formula  space group  system  theory  remark  Ar–host binding energy for a single guest atom [eV]
monoclinic Pd5B  P21/c  interstitial argon (Ar_i)  r2SCAN  for that concentration alone, with the framework broken  -5.63